Simulation summary

hybrid DFT (HSE06) run on ScRhPt2 (P4/mmm, #123) finished: density of states within about 0.2 eV of the Fermi level = 0.598 states/eV per atom, mean Fermi velocity = 5.646 10⁵ m/s
DFT-PBEsol run on Mg4NiRh (Cmmm, #65) finished: density of states within about 0.2 eV of the Fermi level = 0.403 states/eV per atom, shear modulus (Hill average) = 32.29 GPa, Young's modulus (Hill average) = 82.14 GPa, Poisson's ratio (Hill average) = 0.272, longitudinal speed of sound in a polycrystal = 4.907 km/s, transverse speed of sound in a polycrystal = 2.747 km/s
r2SCAN+SOC run on NbCu2Ag (P4/mmm, #123) finished: density of states within about 0.2 eV of the Fermi level = 0.594 states/eV per atom, mean Fermi velocity = 4.776 10⁵ m/s
MS2 run on CrNi (P4/mmm) finished: density of states within about 0.2 eV of the Fermi level = 1.152 states/eV per atom, mean Fermi velocity = 2.847 10⁵ m/s
DFT (r2SCAN) run on Ta4Nb3 (P6/mmm, #191), (0001) plane strained biaxially by -3.6%, remaining dimensions unchanged finished: density of states within about 0.2 eV of the Fermi level = 0.737 states/eV per atom, energy relative to the unstrained cell = 69.41 meV/atom, mean in-plane stress, positive in tension = -18.79 GPa
AM05 run on La2LuSnN (P4/mmm, #123) finished: density of states within about 0.2 eV of the Fermi level = 0.786 states/eV per atom
hybrid DFT (HSE06) run on Zr2VN3 (Amm2, #38), using the Nb2VN3 cell parameters finished: density of states within about 0.2 eV of the Fermi level = 0.285 states/eV per atom
DFT (r2SCAN) run on CaTiIr2 (P4/mmm, #123) finished: density of states within about 0.2 eV of the Fermi level = 0.371 states/eV per atom, Drude plasma energy (mean over directions) = 5.435 eV, Drude plasma energy (in the basal plane) = 5.170 eV, Drude plasma energy (along c) = 5.929 eV, resistivity times mean free path, ρλ (mean over directions) = 12.75 10⁻¹⁶ Ω m², resistivity times mean free path, ρλ (in the basal plane) = 15.18 10⁻¹⁶ Ω m²
HSE06+D3(BJ) run on Ti2TaS5Se (P3m1, #156), 1.5 GPa finished: density of states within about 0.2 eV of the Fermi level = 0.231 states/eV per atom
r2SCAN+SOC run on CuGaW2O6 (R3), +1.6% biaxial strain in the (0001) plane finished: density of states within about 0.2 eV of the Fermi level = 0.541 states/eV per atom, energy relative to the unstrained cell = 4.910 meV/atom, mean in-plane stress, positive in tension = 4.419 GPa
DFT (LDA) run on TiCo2Ge (Fm-3m, #225), (110) plane strained biaxially by +2%, remaining dimensions unchanged finished: density of states within about 0.2 eV of the Fermi level = 0.839 states/eV per atom, mean Fermi velocity = 1.867 10⁵ m/s, spin polarisation near the Fermi level = -14.27 %, largest spin moment on one atom = 0.802 μB, energy relative to the unstrained cell = 13.68 meV/atom, mean in-plane stress, positive in tension = 9.072 GPa
DFT-PBEsol run on NbRu7 (P-6m2, #187) finished: density of states within about 0.2 eV of the Fermi level = 0.860 states/eV per atom, shear modulus (Hill average) = 138.2 GPa, Young's modulus (Hill average) = 361.3 GPa, elastic constant C11 = 537.7 GPa, elastic constant C12 = 218.1 GPa, elastic constant C13 = 173.4 GPa
LDA (VWN) run on Sc2TiGeC (P4/mmm, #123) finished: density of states within about 0.2 eV of the Fermi level = 0.706 states/eV per atom
optB88-vdW run on Ti2AlN MAX phase finished: density of states within about 0.2 eV of the Fermi level = 0.477 states/eV per atom
hybrid DFT (HSE06) run on GeNb3C3Sn (Pmm2, #25), biaxial ε_∥ = +0.5%, (001) plane finished: density of states within about 0.2 eV of the Fermi level = 0.372 states/eV per atom
vdW-DF3-opt2 run on TiCuAl (Immm, #71) finished: density of states within about 0.2 eV of the Fermi level = 0.974 states/eV per atom
DFT (LDA) run on Ba2RuSnO6 (P4/mmm, #123) finished: density of states within about 0.2 eV of the Fermi level = 0.433 states/eV per atom
DFT-PBEsol run on GeV3C3Sn (Amm2, #38) finished: density of states within about 0.2 eV of the Fermi level = 0.653 states/eV per atom, shear modulus (Hill average) = 26.60 GPa, Young's modulus (Hill average) = 74.96 GPa, Poisson's ratio (Hill average) = 0.409, longitudinal speed of sound in a polycrystal = 5.622 km/s, transverse speed of sound in a polycrystal = 2.206 km/s
DFT (r2SCAN) run on Ca2YS3 (P-3m1, #164) finished: density of states within about 0.2 eV of the Fermi level = 0.220 states/eV per atom, Drude plasma energy (mean over directions) = 3.426 eV, Drude plasma energy (in the basal plane) = 4.042 eV, Drude plasma energy (along c) = 1.591 eV, resistivity times mean free path, ρλ (mean over directions) = 28.62 10⁻¹⁶ Ω m², resistivity times mean free path, ρλ (in the basal plane) = 20.62 10⁻¹⁶ Ω m²
hybrid DFT (HSE06) run on hcp Zr finished: density of states within about 0.2 eV of the Fermi level = 0.600 states/eV per atom, mean Fermi velocity = 4.858 10⁵ m/s
DFT (r2SCAN) run on Nb6Cr (C2/m, #12) finished: density of states within about 0.2 eV of the Fermi level = 1.210 states/eV per atom
DFT (r2SCAN) run on TaPt5 (Cmmm) finished: density of states within about 0.2 eV of the Fermi level = 0.692 states/eV per atom
hybrid DFT (HSE06) run on HfCdGa2 (P4/mmm) finished: density of states within about 0.2 eV of the Fermi level = 0.279 states/eV per atom, mean Fermi velocity = 8.213 10⁵ m/s, shear modulus (Hill average) = 51.47 GPa, Young's modulus (Hill average) = 131.9 GPa, elastic constant C11 = 162.8 GPa, elastic constant C12 = 69.75 GPa
LAK run on Ti2Cu2Si2AsP (P4mm) finished: density of states within about 0.2 eV of the Fermi level = 0.252 states/eV per atom
DFT-PBEsol run on Hf2GaC (P63/mmc, #194) finished: density of states within about 0.2 eV of the Fermi level = 0.289 states/eV per atom, shear modulus (Hill average) = 108.7 GPa, Young's modulus (Hill average) = 262.5 GPa, elastic constant C11 = 311.3 GPa, elastic constant C12 = 77.11 GPa, elastic constant C13 = 76.31 GPa
DFT (r2SCAN) run on YRuSi (P4/nmm, #129), using the YNiSi cell parameters finished: density of states within about 0.2 eV of the Fermi level = 0.659 states/eV per atom, Drude plasma energy (mean over directions) = 3.699 eV, Drude plasma energy (in the basal plane) = 3.692 eV, Drude plasma energy (along c) = 3.713 eV, resistivity times mean free path, ρλ (mean over directions) = 14.47 10⁻¹⁶ Ω m², resistivity times mean free path, ρλ (in the basal plane) = 14.19 10⁻¹⁶ Ω m²
DFT-PBEsol run on In2Se (R-3m, #166) finished: density of states within about 0.2 eV of the Fermi level = 0.347 states/eV per atom
hybrid DFT (HSE06) run on TiRh5 (Cmmm, #65), +2% [001] uniaxial strain finished: density of states within about 0.2 eV of the Fermi level = 0.658 states/eV per atom, energy relative to the unstrained cell = 4.952 meV/atom, uniaxial stress, positive in tension = 5.786 GPa
HISS run on Ti2CoIr2CuGa2 (P-4m2) finished: density of states within about 0.2 eV of the Fermi level = 0.399 states/eV per atom, spin polarisation near the Fermi level = 28.96 %, largest spin moment on one atom = 1.756 μB
DFT (r2SCAN) run on Ta2W2MoN5 (P3m1, #156), +2.4% [0001] uniaxial strain finished: density of states within about 0.2 eV of the Fermi level = 0.420 states/eV per atom, energy relative to the unstrained cell = 9.878 meV/atom, uniaxial stress, positive in tension = 13.29 GPa
DFT (r2SCAN) run on epsilon1-Cu3Ge, [001] axis strained by -1.5%, remaining dimensions unchanged finished: density of states within about 0.2 eV of the Fermi level = 0.255 states/eV per atom, energy relative to the unstrained cell = 1.705 meV/atom, uniaxial stress, positive in tension = -3.109 GPa
AM05 run on TaTiSi (Cmcm, #63) finished: density of states within about 0.2 eV of the Fermi level = 0.823 states/eV per atom